| Crystal | System | Method | Remark | Standard reduction potential vs SHE [V] |
|---|---|---|---|---|
| 2-electron reduction of aqueous [Pd(OH)5(H2O)]⁻ to [Pd(OH)3(H2O)]⁻ with uptake of 2 H⁺ and loss of 2 H2O | - | ωB97M-V/SMD//B3LYP-D4 with no outer waters | this method missed its lab check; the method's mean absolute error on like measurements is 0.49 V | 1.54 |
| aqueous half-reaction [Co(C6H5N3)(H2O)5]³⁺ + e⁻ ⇌ [Co(C6H5N3)(H2O)5]²⁺ | ligand, in any protonation state: benzotriazole | ωB97M-V/SMD//B3LYP-D4 with 12 explicit outer waters | the method's mean absolute error on like measurements is 0.19 V | 1.77 |
| aqueous half-reaction [RuF(OH)(H2O)4]²⁺ + e⁻ ⇌ [RuF(OH)(H2O)4]⁺ | - | ωB97M-V/SMD//B3LYP-D4 with 12 explicit outer waters | the method's mean absolute error on like measurements is 0.19 V | 1.22 |
| aqueous half-reaction [Fe(CN)6]³⁻ + e⁻ ⇌ [Fe(CN)6]⁴⁻ | ligand, in any protonation state: cyanide | ωB97M-V/SMD//B3LYP-D4 with no outer waters and a literature proton hydration energy | this method missed its lab check; the method's mean absolute error on like measurements is 0.49 V; a species' energy may be somewhat high, as it was relaxed in another filling of its open shell | 0.02 |
| aqueous half-reaction [Ce(C2H5NO2)(OH)(H2O)5]³⁺ + H2O + e⁻ ⇌ [Ce(C2H4NO2)(H2O)7]²⁺ | ligand, in any protonation state: glycinate | ωB97M-V/C-PCM//B3LYP-D4 with no outer waters and a literature proton hydration energy | the same calculation in ωB97M-V/SMD missed its lab check | 2.00 |
| 2-electron reduction of aqueous [SbF3(OH)3]⁻ to [SbF3(OH)]⁻ with uptake of 2 H⁺ and loss of 2 H2O | - | ωB97M-V/SMD//B3LYP-D4 with 12 explicit outer waters | the method's mean absolute error on like measurements is 0.19 V | 0.46 |
| the aqueous half-reaction [VO(OH)3] + H2O + e⁻ ⇌ [VO(OH)3(H2O)]⁻ | - | ωB97M-V/C-PCM//B3LYP-D4 with no outer waters and a literature proton hydration energy | the same calculation in ωB97M-V/SMD missed its lab check | 0.04 |
| the aqueous half-reaction [MoO2Cl2(OH)]²⁻ + H2O + H⁺ + e⁻ ⇌ [MoCl2(OH)4]²⁻ | - | PBE0-D3(BJ)/SMD//B3LYP-D4 with no outer waters | the same calculation in ωB97M-V/SMD missed its lab check; the method's mean absolute error on like measurements is 0.38 V | -0.26 |
| aqueous half-reaction [Cu(CH4N2S)(H2O)5]²⁺ + e⁻ ⇌ [Cu(CH4N2S)(H2O)3]⁺ + 2 H2O | ligand, in any protonation state: thiourea | PBE0-D3(BJ)/SMD//B3LYP-D4 with 12 explicit outer waters | the method's mean absolute error on like measurements is 0.19 V | 0.63 |
| aqueous half-reaction [WO2(OH)2(H2O)2] + H⁺ + e⁻ ⇌ [WO(OH)3(H2O)2] | - | ωB97M-V/SMD//B3LYP-D4 with 12 explicit outer waters | the method's mean absolute error on like measurements is 0.19 V | -0.35 |
| aqueous half-reaction [Cu(NH2OH)(H2O)5]²⁺ + e⁻ ⇌ [Cu(NH2OH)(H2O)3]⁺ + 2 H2O | ligand, in any protonation state: hydroxylamine | ωB97M-V/SMD//B3LYP-D4 with 12 explicit outer waters | the method's mean absolute error on like measurements is 0.19 V | 0.29 |
| aqueous half-reaction [Cu(OH)(H2O)5]²⁺ + H⁺ + e⁻ ⇌ [Cu(H2O)6]²⁺ | - | ωB97M-V/SMD//B3LYP-D4 with no outer waters | this method missed its lab check; the method's mean absolute error on like measurements is 0.49 V; a ligand is largely a radical, so the oxidation state is only formal | 2.82 |
| aqueous half-reaction [Ir(OH)6]²⁻ + H⁺ + e⁻ ⇌ [Ir(OH)5(H2O)]²⁻ | - | PBE0-D3(BJ)/SMD//B3LYP-D4 with no outer waters | the same calculation in ωB97M-V/SMD missed its lab check; the method's mean absolute error on like measurements is 0.38 V | -0.04 |
| aqueous half-reaction [Ce(H2O)9]⁴⁺ + e⁻ ⇌ [Ce(H2O)8]³⁺ + H2O | - | r2SCAN-D4/SMD//B3LYP-D4 with no outer waters and a literature proton hydration energy | the same calculation in ωB97M-V/SMD missed its lab check; the method's mean absolute error on like measurements is 0.26 V; Ce's f orbital was held fixed, which can move it by several kJ/mol | 1.81 |
| aqueous half-reaction [Cu(C7H3NO4)(H2O)2] + e⁻ ⇌ [Cu(C7H3NO4)(H2O)2]⁻ | ligand, in any protonation state: dipicolinate | PBE0-D3(BJ)/SMD//B3LYP-D4 with 12 explicit outer waters | the method's mean absolute error on like measurements is 0.19 V | -0.07 |
| aqueous half-reaction [RuF3(H2O)3] + e⁻ ⇌ [RuF3(H2O)3]⁻ | - | r2SCAN-D4/SMD//B3LYP-D4 with no outer waters and a literature proton hydration energy | the same calculation in ωB97M-V/SMD missed its lab check; the method's mean absolute error on like measurements is 0.26 V | -1.23 |
| aqueous half-reaction [MoOF4(HF)] + e⁻ ⇌ [MoF5(OH)]⁻ | - | ωB97M-V/SMD//B3LYP-D4 with no outer waters and a literature proton hydration energy | this method missed its lab check; the method's mean absolute error on like measurements is 0.49 V | 1.05 |
| the aqueous half-reaction [CrF4(H2O)2]⁻ + e⁻ ⇌ [CrF4]²⁻ + 2 H2O | - | LC-ωPBE-D3(BJ)/SMD//B3LYP-D4 with no outer waters and a literature proton hydration energy | the same calculation in ωB97M-V/SMD missed its lab check; the method's mean absolute error on like measurements is 0.44 V | -1.03 |
| aqueous half-reaction [V(OH)(H2O)5]²⁺ + e⁻ ⇌ [V(OH)(H2O)5]⁺ | - | LC-ωPBE-D3(BJ)/SMD//B3LYP-D4 with no outer waters and a literature proton hydration energy | the same calculation in ωB97M-V/SMD missed its lab check; the method's mean absolute error on like measurements is 0.44 V | -0.41 |
| aqueous half-reaction [AsO(OH)3] + 2 e⁻ ⇌ [AsO2(OH)]²⁻ + H2O | - | r2SCAN-D4/SMD//B3LYP-D4 with 12 explicit outer waters | the method's mean absolute error on like measurements is 0.30 V | -0.18 |
| aqueous half-reaction [Cu(C2H8N2)2(H2O)2]²⁺ + e⁻ ⇌ [Cu(C2H8N2)2]⁺ + 2 H2O | ligand, in any protonation state: ethylenediamine | r2SCAN-D4/SMD//B3LYP-D4 with no outer waters and a literature proton hydration energy | the same calculation in ωB97M-V/SMD missed its lab check; the method's mean absolute error on like measurements is 0.26 V | -0.52 |
| aqueous half-reaction [WO2(OH)(H2O)3]⁺ + e⁻ ⇌ [WO(OH)3(H2O)2] | - | LC-ωPBE-D3(BJ)/SMD//B3LYP-D4 with no outer waters and a literature proton hydration energy | the same calculation in ωB97M-V/SMD missed its lab check; the method's mean absolute error on like measurements is 0.44 V | -0.15 |
| aqueous half-reaction [Co(OH)(H2O)5]²⁺ + e⁻ ⇌ [Co(OH)(H2O)5]⁺ | - | ωB97M-V/SMD//B3LYP-D4 with no outer waters and a literature proton hydration energy | this method missed its lab check; the method's mean absolute error on like measurements is 0.49 V | 1.98 |
| aqueous half-reaction [VO(H2O)5]²⁺ + e⁻ ⇌ [V(OH)2(H2O)4]⁺ | - | LC-ωPBE-D3(BJ)/SMD//B3LYP-D4 with no outer waters and a literature proton hydration energy | the same calculation in ωB97M-V/SMD missed its lab check; the method's mean absolute error on like measurements is 0.44 V | 0.49 |